First-principles data

formula & system & functional & remark & result \\
\hline
OH-terminated amorphous SiO2 (4.1 OH nm⁻²) & reaction O-H* + Hf(MeCp)2Me(OMe) → O-Hf(MeCp)2(OMe)* + CH4 (Hf(MeCp)2Me(OMe) = methoxo(methyl)bis(methylcyclopentadienyl)hafnium) at a full inhibitor layer of bis(dimethylamino)dimethylsilane (bound by SiMe2(NMe2)2 + H* → SiC4H12N* + C2H7N; 2.1 per nm²), cell footprint 1.45 nm² & optB88-vdW//r2SCAN+rVV10 & not checked against measurements; one patch of a glass that a learned potential made; the slab has a lower form & transition-state energy referenced to the reactants at infinite separation 0.27 eV; reaction barrier from the adsorbed state 1.55 eV; transition-state destabilization by the inhibitor (positive if raised), inhibited minus uninhibited surface at their respective best sites 1.33 eV; reaction energy before product desorption, relative to the separated reactants -0.48 eV; energy of the separated products relative to the separated reactants -1.23 eV \\
pristine Ru(0001) & reaction HfCp(NMe2)3 → C11H22HfN3* + H* (by C-H scission; HfCp(NMe2)3 = (cyclopentadienyl)tris(dimethylamido)hafnium) at a full inhibitor layer of (dimethylamino)trimethylsilane (bound by SiMe3(NMe2) → SiC5H14N* + ½ H2; 1.9 per nm²), cell footprint 1.57 nm² & rev-vdW-DF2//r2SCAN+rVV10 & not checked against measurements; an unconfirmed saddle; the inhibitors move aside, over an unknown barrier & transition-state energy referenced to the reactants at infinite separation 0.64 eV; reaction barrier from the adsorbed state 0.72 eV; transition-state destabilization by the inhibitor (positive if raised), inhibited minus uninhibited surface at their respective best sites 2.98 eV \\
pristine W(110) & reaction HfCl4 → HfCl3* + Cl* at a full inhibitor layer of diethyl sulfide (bound by Et2S → C2H5S* + C2H5*; 2.7 per nm²), cell footprint 1.48 nm² & rev-vdW-DF2//r2SCAN+rVV10 & not checked against measurements; the top may be a constrained point on the way into the layer & transition-state energy referenced to the reactants at infinite separation 0.28 eV; transition-state destabilization by the inhibitor (positive if raised), inhibited minus uninhibited surface at their respective best sites 2.90 eV \\
a-Si3N4 with 4.3 NH2/nm² and 4.3 NH/nm² & reaction N-H* + Hf(NMe2)4 → N-Hf(NMe2)3* + HNMe2 (Hf(NMe2)4 = tetrakis(dimethylamido)hafnium) at a full inhibitor layer of butylamine (bound by BuNH2 → C4H11N*; 1.7 per nm²), less one molecule per cell,, cell footprint 1.16 nm² & rev-vdW-DF2//r2SCAN+rVV10 & not checked against measurements; its edge-sharing tetrahedra may be unusually reactive; one patch of a glass that a learned potential made; the slab has a lower form & transition-state energy referenced to the reactants at infinite separation -0.85 eV; reaction barrier from the adsorbed state 0.35 eV; transition-state destabilization by the inhibitor (positive if raised), inhibited minus uninhibited surface at their respective best sites -0.21 eV; reaction energy before product desorption, relative to the separated reactants -0.89 eV; energy of the separated products relative to the separated reactants -1.15 eV \\
OH-terminated amorphous Al2O3 (7.2 OH nm⁻²) & reaction [CH3S]* + Mo(CO)6 → [CH3S]Mo(CO)5* + CO at a full inhibitor layer of methanethiol (bound by MeSH + OH* → CH3S* + H2O; 4.5 per nm²), less one molecule per cell,, cell footprint 1.11 nm² & HSE06-D3(BJ)//r2SCAN+rVV10 & not checked against measurements; an unconfirmed saddle; one patch of a glass that a learned potential made; the slab has a lower form & transition-state energy referenced to the reactants at infinite separation 0.24 eV; reaction barrier from the adsorbed state 1.08 eV \\